Calculated properties

Calculations on rhombohedral Ga₂SbSe [#166] with DFT (PBEsol) yield an E_form of -0.16 eV per atom. Calculations on In4NAs3 [Amm2] (-0.75% biaxial strain in the (001) plane) with r2SCAN meta-GGA yield a lowest ω_opt(Γ) (< 0 if imaginary) of 38.45 cm^-1. Calculations on trigonal CaYNi₂As₂ [#164] with r2SCAN meta-GGA yield an e-ph resistivity at 300 K (I ∥ ab) of 11.09 micro-ohm cm, a c-axis resistivity due to electron-phonon scattering at 300 K of 778.4 micro-ohm cm, an electron-phonon coupling constant λ of 0.194 and a conduction-electron mean free path at 300 K of 15.16 nm. Calculations on hexagonal CsAgTe [#194] with LAK yield a theoretical electronic band gap of 0.97 eV. Calculations on trigonal CsYHgBr₆ [#149] (1 GPa) with r2SCAN meta-GGA (remark: without LO-TO splitting) yield a maximum zone-center phonon frequency (no LO-TO splitting) of 202 cm^-1. Calculations on trigonal ScIn₂N₃ [#156] with r2SCAN meta-GGA yield an E_form of -0.70 eV per atom. With HSE12, we obtain for massicot (PbO) (-0.5% equibiaxial strain in (100)) a theoretical electronic band gap of 3.23 eV. In experiments on unstrained PbO (orthorhombic, Pbcm), the band gap is 2.67 eV (300 K, indirect). With PET-OMat-S (machine-learned potential), we obtain for Mg2In [Immm] a mean atomic volume of 23.1 Å³ per atom.